crystal	symmetry	method	formation energy [eV per atom]
K$_3$Mg$_2$PuCl$_9$	No. 12	r²SCAN+rVV10	-2.22